Simulation summary

ordered Mg0.25Cd0.25Zn0.5 (space group I4/mmm) by PET-MAD-S 1.6 (machine-learned potential) (remark: without LO-TO splitting) → highest zone-center phonon 231 cm⁻¹
Ag1 Ba2 Sb1 (space group R3m) by PBEsol (remark: without LO-TO splitting) → highest zone-center phonon 111 cm⁻¹
Cd5 Hg2 S6 Se1 (space group Imm2), uniaxial strain ε = -2% along [100] by PET-OMat-S (machine-learned potential) (remark: without LO-TO splitting) → highest zone-center phonon 275 cm⁻¹
InGa2BAs4 (space group R3m) by MACE-MPA-0 (machine-learned potential) (remark: without LO-TO splitting) → highest zone-center phonon 452 cm⁻¹
Ca2 Ni1 Rh3 (space group R-3m), +2% uniaxial deformation along [1-100], cell otherwise fixed by PET-OMat-S (machine-learned potential) (remark: without LO-TO splitting) → highest zone-center phonon 240 cm⁻¹
Al6 As1 P5 (space group P-4m2), uniaxial strain ε = -0.8% along [001] by PBEsol (remark: without LO-TO splitting) → highest zone-center phonon 471 cm⁻¹
ordered Mg0.5Cd0.5Se0.5S0.5 (space group P1) by PET-MAD-S 1.6 (machine-learned potential) (remark: without LO-TO splitting) → highest zone-center phonon 353 cm⁻¹
chalcopyrite MgGeP2 by PBEsol (remark: without LO-TO splitting) → highest zone-center phonon 381 cm⁻¹
Ag2 Ge1 S3 (space group Cc), under biaxial strain of +0.5% in the (010) plane by PBEsol (remark: without LO-TO splitting) → highest zone-center phonon 398 cm⁻¹
C5 Si3 W2 (space group R3m) by PET-OMAD-S (machine-learned potential) (remark: without LO-TO splitting) → highest zone-center phonon 834 cm⁻¹
Al3 Ca2 Mg1 (space group R-3m) by PBEsol (remark: without LO-TO splitting) → highest zone-center phonon 353 cm⁻¹
ordered Hg0.5Zn0.5Se (space group R3m) by PET-OMat-S (machine-learned potential) (remark: without LO-TO splitting) → highest zone-center phonon 210 cm⁻¹